First-principles data

AuCu (space group Pm-3m), -2.4% (001) biaxial strain by r2SCAN meta-GGA (remark: doubtful: the k-mesh, or the interpolation on it, may be too coarse) → ΔE vs. the undeformed cell -4.666 meV atom⁻¹